Calculated properties

Task: estimate the r²SCAN result for KCe$_{2}$CuS$_{4}$ (Cmcm).
Answer: electron effective mass 1.00 m_e

Q: What does r²SCAN give for Sr$_{2}$Mn$_{2}$O$_{4}$Se (Pnma)?
A: The electron effective mass is 2.80 m_e.

Q: What does r2SCAN+rVV10 give for Na$_{4}$DyEr$_{3}$Se$_{8}$ (R$\bar{3}$m)?
A: The electron effective mass is 0.51 m_e.

Task: estimate the r2SCAN+U result for Mg$_{6}$NiFeO$_{8}$ (Pmmm).
Answer: electron effective mass 2.60 m_e

Task: estimate the r2SCAN+rVV10 result for Al$_{2}$SiTe (I$\bar{4}$2d).
Answer: electron effective mass 0.40 m_e

Task: estimate the r2SCAN+rVV10 result for C$_{15}$H$_{15}$N$_{3}$O$_{3}$S (P$\bar{1}$).
Answer: electron effective mass 3.60 m_e

Task: estimate the r²SCAN result for NaSiON (Pca2$_{1}$).
Answer: electron effective mass 0.47 m_e

Task: estimate the r²SCAN result for BiPaO$_{4}$ (I4$_{1}$/amd).
Answer: electron effective mass 4.20 m_e

Q: What does r²SCAN give for CsBaAu$_{3}$H$_{6}$ (R3)?
A: The electron effective mass is 0.54 m_e.

Task: estimate the r²SCAN result for In$_{3}$Ta$_{3}$O$_{6}$(BO$_{3}$)$_{2}$ (P$\bar{6}$2m).
Answer: electron effective mass 0.71 m_e

Q: What does r2SCAN+rVV10 give for Tl$_{2}$TbErSe$_{4}$ (P2/m)?
A: The electron effective mass is 0.89 m_e.

Q: What does r2SCAN+U give for Mn2FeMoO6 (P1)?
A: The electron effective mass is 2.10 m_e.

Q: What does r²SCAN give for SrLaGa$_{3}$O$_{7}$ (Cmm2)?
A: The electron effective mass is 0.41 m_e.

Task: estimate the r²SCAN result for KBiMgF$_{6}$ (P$\bar{3}$1c).
Answer: electron effective mass 1.50 m_e

Task: estimate the r2SCAN+U result for V$_{2}$O$_{3}$F (Amm2).
Answer: electron effective mass 3.20 m_e

Task: estimate the r2SCAN+rVV10 result for RbCuZrSe$_{3}$ (P2$_{1}$/m).
Answer: electron effective mass 0.73 m_e

Q: What does r2SCAN+rVV10 give for Tl$_{6}$CdI$_{2}$Br$_{6}$ (Fm$\bar{3}$m)?
A: The electron effective mass is 0.58 m_e.

Q: What does r2SCAN+rVV10 give for Tl3Bi2ScS6 (C2/m)?
A: The electron effective mass is 0.30 m_e.

Q: What does r2SCAN+rVV10 give for MgHgSe2 (P-4m2)?
A: The electron effective mass is 0.13 m_e.

Task: estimate the r2SCAN+rVV10 result for KCaNdCl$_{6}$ (P$\bar{3}$1c).
Answer: electron effective mass 4.00 m_e

Task: estimate the r2SCAN+rVV10 result for K$_{2}$ZnBr$_{3}$Cl (P2$_{1}$/m).
Answer: electron effective mass 0.42 m_e

Task: estimate the r²SCAN result for Sr$_{2}$Cu(SeO$_{3}$)$_{2}$Cl$_{2}$ (P2$_{1}$/c).
Answer: electron effective mass 18.00 m_e

Task: estimate the r2SCAN+rVV10 result for C$_{10}$H$_{8}$F$_{3}$LiN$_{4}$O (P$\bar{1}$).
Answer: electron effective mass 19.00 m_e

Q: What does r2SCAN+rVV10 give for diyttrium tritelluride (C2/m)?
A: The electron effective mass is 0.34 m_e.